Calculated properties

crystal & symmetry & functional & volume [A^3/atom] \\
\hline
Y2PtZnO6 & R-3 & r²SCAN & 11.9 \\